DFT results

amorphous In-Ga oxide (In:Ga = 1:2), O atom (bonded to 1 In and 2 Ga at 1.90 to 2.18 Å), defect-free, quenched sample 7 by LAK on r2SCAN geometries (remark: such values missed their lab check; a learned potential made the glass) => ¹⁷O NMR quadrupolar coupling parameter C_Q -3.59 MHz
amorphous Ga-Zn oxide (Ga:Zn = 1:2), O atom (bonded to 3 Zn; 3.40 Å from the defect) at an O vacancy holding one H (charge +1; as H on metal; the missing O was bonded to 1 Ga and 3 Zn; nearest metals Ga at 1.9 Å, Zn at 2.0 Å, Zn at 2.5 Å, Zn at 2.6 Å and Zn at 3.5 Å) by HSE06 on r2SCAN geometries (remark: such values missed their lab check; a learned potential made the glass) => ¹⁷O NMR quadrupolar coupling parameter C_Q 3.00 MHz
amorphous mixed oxide of indium, gallium and zinc in the atomic proportions 2:3:1, O atom (bonded to 3 Ga at 1.84 to 1.90 Å), pristine structure from quench run 7 by LAK on r2SCAN geometries (remark: such values missed their lab check; a learned potential made the glass) => ¹⁷O NMR quadrupolar coupling parameter C_Q 5.62 MHz
amorphous mixed oxide of indium, gallium and zinc in the atomic proportions 3:1:1, O atom (bonded to 4 In; 2.68 Å from the defect) at an O vacancy with one H 3.9 Å away (charge +1; as H on metal; the missing O was bonded to 1 In and 3 Zn; the metals nearest to the vacant site are Zn at 2.0 Å, Zn at 2.1 Å, Zn at 2.4 Å, In at 2.5 Å and In at 3.0 Å) by LAK on r2SCAN geometries (remark: such values missed their lab check; a learned potential made the glass) => ¹⁷O NMR quadrupolar coupling parameter C_Q -2.27 MHz